First-principles data

When the tetragonal CaTlBi₂(311) surface (P4/mmm, No. 123) is calculated with r2SCAN+rVV10, the surface energy σ is 0.55 J/m2. We ran r²SCAN on bromine at an interstitial site in orthorhombic SrNb₈O₁₄ (Pbam, No. 55) (remark: may include the filling of a band) and found that its interstitial bromine binding energy is -4.31 eV. When SrMg2F6 (P-31m) is calculated with HSE06, the calculated Eg (direct) is 9.48 eV. We ran HSE06 on chalcopyrite MgSnAs₂ (I4̄2d, No. 122) and found that its calculated Eg (direct) is 1.30 eV. When monoclinic CuZnF₅ (P2₁/c, No. 14) is calculated with r²SCAN, the density ρ is 4.61 g/cm³, the energy above the convex hull of competing phases is 42 meV atom⁻¹ and the E_coh is 3.41 eV/atom. We ran r²SCAN on hexagonal cesium dithionate (Cs₂S₂O₆) (P6₃mc, No. 186) and found that its density ρ is 3.47 g/cm³, its energy above the convex hull of competing phases is 18 meV atom⁻¹ and its E_coh is 4.22 eV/atom. As measured, Cs2S2O6 (hexagonal) has a density of 3.503 g/cm³ (293 K, X-ray). We ran r²SCAN on the tetragonal Pt₄Si(112) surface (P4/nmm, No. 129) and found that its surface energy σ is 1.72 J/m2. When monoclinic In₁₇Al₁₈SiP₃₆ (Pm, No. 6) is calculated with r2SCANh, the density ρ is 3.65 g/cm³ and the energy above the convex hull of competing phases is 33 meV atom⁻¹. We ran r2SCAN+rVV10 on the triclinic Hg₃Cd₈FeTe₁₂(101̄) surface (P1, No. 1) and found that its surface energy σ is 0.34 J/m2. We ran r²SCAN on monoclinic Ba₈NiNb₇O₂₈ (Cm, No. 8) and found that its volume per atom is 20.2 A^3/atom. When Mn2SiS4 (Pnma) is calculated with GGA-PBEsol, the modulus of rigidity is 32 GPa and the elastic modulus is 80 GPa. When CsSH (I4/m) is calculated with r2SCAN+rVV10, the volume per atom is 25.2 A^3/atom.